Formula; Symmetry; Method; Remark; ΔE relative to the I4/m configuration [meV per atom]
Sr2ZrSnO6; P4/mcc; r2SCAN; -; 7.452
tetragonal Sr₂TiSnO₆; P4/mbm, No. 127; PBE0; doubtful: it includes the strain energy of another functional's geometry; -0.628
tetragonal Sr₂ZrTiO₆; P4/mbm, No. 127; r2SCAN; doubtful: it includes the strain energy of another functional's geometry; 2.800
tetragonal Sr₂HfZrO₆; P4/mbm, No. 127; PBE; doubtful: it includes the strain energy of another functional's geometry; -0.053
tetragonal La₂ScAlO₆; P4/mbm, No. 127; PBEsol; -; 13.97
Sr2TiIrO6; P4/mcc; PBE+U; doubtful: it includes the strain energy of another functional's geometry; 17.48